First-principles data

Q: What does ωB97M-V/SMD//B3LYP-D4 give for the reaction intermediate for cleavage of the Ga–N bond in GaCl2(H2O)-NH2 (GaN cluster model) by H3PO4 in aqueous solution (3 further explicit waters, etchant at 1 mol/L, a path on which the metal first binds the new group; at this point: with the bond whole and a new group other than water on the metal)?
A: The Ga-N Wiberg bond order (bond to the leaving group) is 0.43.